Calculated properties

r2SCAN ΔSCF on r2SCAN+rVV10 geometries predicts that a C atom (in CH3; bonded to 3 H, and to 3 Ru of the surface) of reacted SiMe3(NHSiMe3) (split into C5H16NSi2 (on Ru) and CH3 (on Ru)) on uncovered (0001) face of ruthenium (coverage 0.99 per nm²) (remark: not checked against measurements; other products may be lower) has a core-level C 1s binding-energy shift (relative to C bonded to 3 H and Si in gaseous SiMe3(NHSiMe3), after adding the adsorbate-free surface's work function) of -0.06 eV, an initial-state part of the C 1s shift (relative to C bonded to 3 H and Si in gaseous SiMe3(NHSiMe3), after adding the adsorbate-free surface's work function) of 3.27 eV and a final-state (screening) part of the C 1s shift (relative to C bonded to 3 H and Si in gaseous SiMe3(NHSiMe3), after adding the adsorbate-free surface's work function) of -3.33 eV. PBEsol ΔSCF on HSE06 geometries predicts that an O atom (bonded to 2 Ge at 1.75 Å with an angle of 132°; 3.6 Å from the defect's centre; 1.0 Å into the Ge from the interface) at a Ge dangling bond (backed by two O and one Ge) (charge -1; 1.5 Å into the amorphous GeO2 from the interface) in a stack of GeO2 on Ge(001) (model 2) (remark: atoms' shifts narrowly missed their lab check; one small model of the interface) has a XPS binding-energy shift of O 1s from the same atom's defect-free value of -0.27 eV, an O 1s ΔBE, initial-state part (with defect minus without, same atom) of -0.25 eV and a screening part of the defect-induced O 1s core-level shift (same atom, with vs. without the defect) of -0.02 eV. CCSD(T)//ωB97X-D3(BJ) gives the gas-phase dissociative electron attachment e⁻ + In(O)Me → InMe + O⁻ (remark: not checked against measurements) a thermochemical threshold at 0 K of 2.06 eV. PBE0-D3(BJ)//ωB97X-D3(BJ) gives the gas-phase dissociative ionization e⁻ + RuCpH(CO) → RuH(CO) + Cp⁺ + 2 e⁻ (remark: not checked against measurements) a thermochemical threshold at 0 K of 11.90 eV. rev-vdW-DF2 gives the band of the Si-H stretch of SiH bonded to three Si (3 modes per cell) at the reacting site after the step Si-H* + MoO2Cl2 → Si-MoO2Cl* + HCl on Si(111), with one H on each top Si atom (1.2 nm² cell) (remark: the product may have lower forms) a d_avg of the bonds involved in the stretching mode of 1.504 Å. DFT (r2SCAN) predicts that the nearest metal to an H on metal at interstitial H (charge -1) in amorphous indium-gallium oxide (3:1 In:Ga) (remark: such values missed their lab check, which had only other elements; a learned potential made the glass; some sites aren't minima in HSE06; some sites include a lasting rearrangement of the glass; most sites probably have a lower form) has a mean abs(C_Q) of ¹¹⁵In over 13 sites where the atom is In of 231 MHz, a smallest ¹¹⁵In NMR quadrupolar coupling magnitude C_Q among 13 sites where the atom in question is indium of 86 MHz, a magnitude of the ¹¹⁵In NQCC C_Q, highest of 13 In-occupied sites of 534 MHz, a standard deviation (1σ) of the magnitude of the ¹¹⁵In quadrupolar coupling constant C_Q over 13 In sites of 112 MHz, a size of the quadrupole coupling C_Q of ¹¹⁵In (mean over the 4 sites where it's bonded to 4 O and 1 H) of 328 MHz and a size of the quadrupole coupling C_Q of ¹¹⁵In (mean over the 8 sites where it's bonded to 5 O and 1 H) of 186 MHz. transition-state theory on HSE06-D3(BJ)//r2SCAN+rVV10 gives RuO4 adsorbed on a full inhibitor layer of CF3COOH (bound by CF3COOH + OH* → C2O2F3* + H2O; 3.4 per nm²), less one molecule per cell, on amorphous SiO2 with 4.1 OH per nm² (1.45 nm² cell) (remark: not checked against measurements; one patch of a glass that a learned potential made; the slab has a lower form; with estimated vibrations) an activation energy of non-dissociative desorption at 250 °C (Arrhenius) of 0.39 eV, a lg(k_des/s⁻¹), molecular desorption, T = 150 °C of 10.7, a lg(k_des/s⁻¹), molecular desorption, T = 250 °C of 11.6 and a lg(k_des/s⁻¹), molecular desorption, T = 350 °C of 12.2. ωB97M-V//ωB97X-D3(BJ) gives gaseous Hf(NCO)2 (name: bis(isocyanato)hafnium) a ground state multiplicity M of 1. ωB97M(2) with measured sublimation enthalpies and rev-vdW-DF2's formation energy of the solid predicts that the reaction Mo((CH3)3CN)2(N(CH3)2)2(g) + 4 SiH3Cl(g) → MoSi2(s) + (CH3)3CNH2(g) + CH3C(CH2)CH3(g) + 2 CH3NCH2(g) + 2 SiCl2(g) + 5 H2(g) + NH3(g) (remark: the same calculation in ωB97M-V missed its lab check) has a heat of reaction at 298 K (ΔH) of 2.03 eV. ωB97M-V/SMD//B3LYP-D4 gives the aqueous reaction with reactants NH2OH and Si(NH2)4 and products NH3 and Si(NH2)3(ONH2) (undissociated molecules at 1 mol/L in pure water, no explicit solvent) (remark: checked against only a few measurements) a ΔG at 25 °C of -39.0 kJ/mol and an electronic reaction energy ΔE of -37.3 kJ/mol. r2SCAN-D4//ωB97X-D3(BJ) predicts that the gas-phase dissociative ionization e⁻ + CrOF3 → CrOF2⁺ + F + 2 e⁻ (remark: not checked against measurements; the double hybrid and the other functionals disagree) has a thermochemical threshold at 0 K of 14.84 eV. rev-vdW-DF2 predicts that the reaction Al(N(CH3)2)2(Cp)* → Al(N(CH3)2)(Cp)* + N(CH3)2* on Al-terminated θ-CuAl2(001) has a stretched Al-N bond length in the TS geometry (bond breaking) of 2.87 Å, a magnitude of the imaginary frequency at the transition state in the rigid-slab approximation of 95 1/cm, a q_Bader(ads) at the TS of -1.37 e and a zero-point energy contribution to the forward activation barrier of -0.05 eV.